Task: estimate the RPBE//rev-vdW-DF2 result for the reaction TiCpCl* → Ti(Cp)* + Cl* on Al-terminated γ-TiAl(110) (remark: may include the slab's own magnetism).
Answer: reaction barrier measured from the adsorbed reactant 0.43 eV

Task: estimate the optB88-vdW//rev-vdW-DF2 result for the reaction CH3CH2CHC* → CH3CHCHC* + H* on Ru(10-15) (remark: the same calculation in rev-vdW-DF2 missed its lab check).
Answer: reaction barrier measured from the adsorbed reactant 0.16 eV

Task: estimate the RPBE//rev-vdW-DF2 result for the elementary step MoOBr4* → MoBr4* + O* on β-Mo2N(001) (Mo/N termination) (remark: the path may rise further; a much lower path may exist; only an estimate, as no saddle converged; further bonds break past the saddle).
Answer: reaction barrier measured from the adsorbed reactant 1.82 eV and transition-state level on the energy profile, with the gas-phase reactant as zero -2.57 eV

Task: estimate the r2SCAN+rVV10//rev-vdW-DF2 result for the reaction MoCp(CO)2* → MoCp(CO)* + CO* on Mo(110) (remark: the same calculation in rev-vdW-DF2 missed its lab check).
Answer: reaction barrier measured from the adsorbed reactant 0.96 eV

Q: What does RPBE//rev-vdW-DF2 give for the reaction MoO2* → MoO* + O* on Si-terminated tetragonal MoSi2(112) precovered with 12.1 O per nm² (1.24 nm² cell) (remark: the surface itself rearranges; the layer rearranges into a higher form than its reference, and a lower one may exist; the layer has a lower arrangement that the search missed; may include a further rebuilding of the surface)?
A: The reaction barrier measured from the adsorbed reactant is 1.25 eV.

Q: What does r2SCAN+rVV10//rev-vdW-DF2 give for the surface reaction HN(CH3)2_ads → CH3NHCH2_ads + H_ads on single-crystal Rh(111) (remark: the same calculation in rev-vdW-DF2 missed its lab check; the slab's lower magnetic state isn't used)?
A: The reaction barrier measured from the adsorbed reactant is 0.68 eV and the transition-state level on the energy profile, with the gas-phase reactant as zero is -0.93 eV.

Task: estimate the RPBE//rev-vdW-DF2 result for cyclo[CH2CH2CH2CH2CH2CH2CHCH]* + * → cyclo[CH2CH2CH2CHCH2CH2CHCH]* + H* over Ir(111).
Answer: reaction barrier measured from the adsorbed reactant 1.59 eV and transition-state level on the energy profile, with the gas-phase reactant as zero 1.32 eV

Q: What does RPBE//rev-vdW-DF2 give for the elementary step AlF2I* + * → AlF2* + I* on Al3Ta(110) with Al termination?
A: The reaction barrier measured from the adsorbed reactant is 0.53 eV and the transition-state level on the energy profile, with the gas-phase reactant as zero is -1.22 eV.

Task: estimate the rev-vdW-DF2 result for the reaction AlH(CH3)2F* → Al(CH3)2F* + H* on Al-terminated Al3Ti(110) (remark: this method missed its lab check).
Answer: reaction barrier measured from the adsorbed reactant 0.07 eV

Task: estimate the r2SCAN+rVV10//rev-vdW-DF2 result for the reaction TiH(NH)F* → TiHF* + NH* on N/Ti-terminated TiN(100) (remark: the same calculation in rev-vdW-DF2 missed its lab check; the saddle has no imaginary mode on a rigid slab).
Answer: reaction barrier measured from the adsorbed reactant 2.71 eV

Q: What does RPBE//rev-vdW-DF2 give for Ta(CH3)(NH)Cl2* dissociation to Ta(CH3)NCl2* + H* over ε-TaN(10-11) with N termination (remark: the barrier may be far too high, as the path may not begin at the reactant's lowest pose)?
A: The reaction barrier measured from the adsorbed reactant is 1.36 eV.

Q: What does r2SCAN+rVV10//rev-vdW-DF2 give for the loss of one H atom from adsorbed AlH(CH3)2Cl to the Al/Sc-terminated Al3Sc(111) surface, leaving Al(CH3)2Cl* and H* (remark: the same calculation in rev-vdW-DF2 missed its lab check)?
A: The reaction barrier measured from the adsorbed reactant is 0.09 eV.

Q: What does optB88-vdW//rev-vdW-DF2 give for the reaction CH2NC* → CH2* + CN* on Ni/Si-terminated NiSi(111) (remark: the same calculation in rev-vdW-DF2 missed its lab check; the surface itself rearranges)?
A: The reaction barrier measured from the adsorbed reactant is 1.44 eV.

Q: What does r2SCAN+rVV10//rev-vdW-DF2 give for dissociation of adsorbed B2 into 2 B adatoms on the Si-terminated NbSi2(10-12) surface (remark: the same calculation in rev-vdW-DF2 missed its lab check; the surface itself rearranges; a lower path, on which other bonds change too, may exist)?
A: The reaction barrier measured from the adsorbed reactant is 0.95 eV.

Q: What does optB88-vdW//rev-vdW-DF2 give for WO2F* → WOF* + O* on the Si-terminated tetragonal WSi2(112) surface (remark: the same calculation in rev-vdW-DF2 missed its lab check; the saddle has no imaginary mode on a rigid slab; the surface itself rearranges; the barrier may be too low, as DFT didn't follow the whole path)?
A: The reaction barrier measured from the adsorbed reactant is 1.09 eV.

Q: What does rev-vdW-DF2 give for the dissociation of adsorbed RuCl2(CO)3 into adsorbed RuCl(CO)3 and adsorbed Cl on the Ru/Si-terminated (110) surface of CsCl-type RuSi (remark: this method missed its lab check)?
A: The reaction barrier measured from the adsorbed reactant is 0.28 eV and the transition-state level on the energy profile, with the gas-phase reactant as zero is -2.88 eV.